Calculated properties

When heavily zinc-doped GaP (F-43m, 1.5×10²¹ dopant atoms/cm³ on 6.25% of the gallium sites) (neutral dopants arranged periodically, fixed undoped r2SCAN cell, without spin-orbit interaction) is calculated with r2SCAN meta-GGA (remark: not checked against measurements), the energy of the conduction valley at L relative to the band edge (undoped host) is 0.186 eV, the change on doping in the energy of the conduction valley at L relative to the band edge is -0.018 eV, the energy of the conduction valley at Γ relative to the band edge (undoped host) is 0.485 eV and the change on doping in the energy of the conduction valley at Γ relative to the band edge is -0.010 eV.
When the reaction CHC(O)CHCC* + O* → CCCHC(C)O* + OH* on Rh(100) is calculated with harmonic transition-state theory on r2SCAN+rVV10//rev-vdW-DF2 (remark: the same calculation in rev-vdW-DF2 missed its lab check on barriers), the log10 of the forward rate constant in s⁻¹ (200 °C, per site at unit coverages) is 3.4, the log10 of the forward rate constant in s⁻¹ (300 °C, per site at unit coverages) is 5.1, the log10 of the forward rate constant in s⁻¹ (400 °C, per site at unit coverages) is 6.4 and the log10 of the backward rate constant in s⁻¹ (300 °C, per site at unit coverages) is 4.5.
When a Ga atom (with a share of the trapped electrons; neighbours O at 1.89, 1.91 and 1.98 Å; nearest metal Ga at 2.52 Å; 1.63 Å from the defect) at an O vacancy (charge 0; the missing O was bonded to 2 Ga and 1 Zn; nearest metals Ga at 1.5 Å, Ga at 1.6 Å, Zn at 2.7 Å, Ga at 3.0 Å and Ga at 3.5 Å) in amorphous mixed oxide of indium, gallium and zinc in the atomic proportions 1:4:1 is calculated with LAK ΔSCF on r2SCAN geometries (remark: not checked against measurements; a learned potential made the glass), the core-level Ga 2p binding-energy shift (relative to its element's mean in the defect-free film) is -0.32 eV.
When an Er atom occupying a Hf lattice site in baddeleyite-type hafnium(IV) oxide (N_defect = 1e20 cm^-3, charge state -1, free-carrier scattering omitted) is calculated with PBEsol (partly with r2SCAN force constants) + T-matrix and Boltzmann transport (remark: the same calculation in r2SCAN missed its lab check on dopants that give free carriers; the defect's scattering is probably a little low; the host's anharmonic force constants fit less well than usual), the mean phonon-defect scattering rate from the force-constant change alone (1.5 THz) is 0.51 ns⁻¹, the mean phonon-defect scattering rate from the force-constant change alone (2 THz) is 1.6 ns⁻¹, the mean phonon-defect scattering rate from the force-constant change alone (3 THz) is 6.8 ns⁻¹, the mean phonon-defect scattering rate from the force-constant change alone (4 THz) is 15 ns⁻¹, the mean phonon-defect scattering rate from the force-constant change alone (6 THz) is 24 ns⁻¹ and the mean phonon-defect scattering rate from the force-constant change alone (8 THz) is 40 ns⁻¹.
When SiOCH(CH3)2 on the mixed silicon/titanium-terminated Ti5Si3 (0001) surface is calculated with rev-vdW-DF2 (remark: this method missed its lab check; the program warned about an electronic state), the formation energy (against CH4(g), H2O(g), SiH4(g) and H2(g)) is 0.12 eV.
We ran RPBE on r2SCAN geometries on vacancy-assisted Re migration in divanadium nitride [P-31m, trigonal] (replacing vanadium, with a vanadium-site vacancy as its partner) (remark: not checked against measurements) and found that its solute-vacancy binding energy (positive if they attract) is 0.40 eV.
When the reaction Cu(P(CH3)3)(acac)* → Cu(P(CH3)3)* + acac* on Al-terminated θ-CuAl2(001) precovered with 1.6 acac per nm² (1.83 nm² cell, acac: acetylacetonate) is calculated with optB88-vdW//rev-vdW-DF2 (remark: the same calculation in rev-vdW-DF2 missed its lab check on clean surfaces' barriers; the layer rearranges into a higher form than its reference, and a lower one may exist; any barrier to entering the layer is left out; only an estimate, as no saddle converged), the energy of the transition state relative to the gas-phase reactant is -3.86 eV.
When the etch step (*O)3Si(OH) + HF(g) + NH3(g) → (*O)2SiF(OH) + *OH + NH3(g) (HF breaking the Si-O back bond, with NH3 as the proton's relay) on a-SiO2 with a free-OH surface coverage of 1.4 groups/nm² (reaction site: Si, initial bonds to O: 1.62, 1.63, 1.65 and 1.66 Å, bond broken: 1.66 Å, cell area: 1.45 nm²) is calculated with HSE06-D3(BJ)//r2SCAN+rVV10 with a ωB97M-V cluster correction (remark: r2SCAN+rVV10 missed its lab check on barriers; a higher saddle may lie on the way; one patch of a glass that a learned potential made; one site of one small amorphous model; the saddle covers only a later part of the step; the saddle covers only part of the step; the saddle may be that of another motion; the surface is metastable, as it has a lower form), the reverse barrier (from the adsorbed products) is 1.27 eV.
We ran RPBE//rev-vdW-DF2 on C2H5 adsorbed on the Ir(111) surface precovered with 4.8 × 10^14 I atoms/cm² (cell cross-section 1.03 nm^2) (remark: the same calculation in rev-vdW-DF2 missed its lab check on clean surfaces) and found that its formation energy (against CH4(g) and H2(g)) is 2.30 eV and its change in adsorption energy from the clean surface (positive if weaker) is 0.72 eV.
We ran LAK ΔSCF on r2SCAN geometries on the nearest metal to an H on metal at an O vacancy holding two H (charge 0) in gallium zinc oxide (amorphous, 1 Ga per 5 Zn) (remark: not checked against measurements; a learned potential made the glass; most sites include a lasting rearrangement of the glass) and found that its core-level Ga 2p binding-energy shift (relative to its element's mean in the defect-free film, mean over 6 sites where that is Ga) is 0.07 eV, its core-level Ga 2p binding-energy shift (relative to its element's mean in the defect-free film, lowest of 6 sites where that is Ga) is -0.13 eV, its core-level Ga 2p binding-energy shift (relative to its element's mean in the defect-free film, highest of 6 sites where that is Ga) is 0.42 eV, its scatter (1σ) of the core-level Ga 2p binding-energy shift (over 6 sites where that is Ga) is 0.21 eV, its core-level Zn 2p binding-energy shift (relative to its element's mean in the defect-free film, mean over 10 sites where that is Zn) is 0.28 eV and its core-level Zn 2p binding-energy shift (relative to its element's mean in the defect-free film, lowest of 10 sites where that is Zn) is -0.12 eV.
When an N atom (in CH6AlN2; bonded to H, N and Al; accepting 2 H bonds from N, donating an H bond to N) of the adsorbed product of the step N-AlMe2* + N2H4 → N-AlMe(NHNH2)* + CH4 (earlier: AlMe3 monomer binds at N-H and loses Me as CH4) on AlN(10-10), with one NH2 on each top Al and one H on each top N (coverage 1.08 per nm²) is calculated with HSE06 ΔSCF on r2SCAN+rVV10 geometries (remark: not checked against measurements; the product may have lower forms), the core-level N 1s binding-energy shift (relative to N bonded to 2 H and N in gaseous N2H4) is -3.65 eV.
When OH⁻ attack on an In(OH)2(H2O)-AsH2 cluster representing InAs with In–As bond rupture in aqueous medium (etchant at 1 mol/L, no additional explicit waters, hydrolysis path) is calculated with DLPNO-CCSD(T)/CBS//B3LYP-D4 plus ωB97M-V/SMD solvation (remark: this method missed its lab check; the metal has fewer neighbors than in many solids, so may react far more easily than its film; the metal may hold too few waters; with so few waters the barrier may be far off; ωB97M-V's barriers on metals are below measured ones), the Gibbs energy barrier at 25 °C (largest rise from the reactants or any minimum reached first) is 106.9 kJ/mol and the log10 of the Eyring rate per bond in s⁻¹ (25 °C, 1 mol/L of etchant) is -5.9.
When an In atom (bonded to 4 O and 1 H; to 5 O without the defect; 1.90 Å from the defect) at an O vacancy with one H 4.2 Å away (charge -1; as H on metal; the missing O was bonded to 2 In and 2 Zn; the metals nearest to the vacant site are In at 1.6 Å, Zn at 2.0 Å, Zn at 2.5 Å, In at 3.1 Å and Zn at 3.3 Å) in amorphous In-Zn oxide (In:Zn = 1:2) is calculated with r2SCAN meta-GGA (remark: such values missed their lab check, which had only other elements; a learned potential made the glass; it may ionize in a larger cell; metals trap two of the electrons, and in HSE06 such forms are almost never as stable as charge +1), the quadrupole coupling C_Q of ¹¹⁵In is -160 MHz and the field-gradient asymmetry η is 0.73.
When interstitial Co (Co_i) diffusion in moly disilicide [I4/mmm, tetragonal] is calculated with r2SCAN meta-GGA (remark: not checked against measurements; may not be converged with the cell's size), the solution energy at the highest saddle (against bulk Co) is 5.82 eV.
We ran HSE06 ΔSCF on r2SCAN+rVV10 geometries on a C atom (in C3H9Si; bonded to 3 H and Si; one of 2 alike) of reacted SiMe3Cl (split into C3H9Si (on Cu and O) and Cl (on Cu)) on bare Cu2O(111) surface (surface concentration Γ = 0.81 nm⁻²) (remark: not checked against measurements; another termination may be more stable; the surface is metastable, as it has a lower form; includes a rearrangement of the slab; other products may be lower) and found that its core-level C 1s binding-energy shift (relative to C bonded to 3 H and Si in gaseous SiMe3Cl) is -0.99 eV.
When an O atom (bonded to 1 In and 3 Zn at 1.96 to 2.19 Å) in amorphous mixed oxide of indium, gallium and zinc in the atomic proportions 2:1:2 (quenched, defect-free, sample ID 5) is calculated with HSE06 on r2SCAN geometries (remark: such values missed their lab check; a learned potential made the glass), the quadrupole coupling C_Q of ¹⁷O is -3.29 MHz.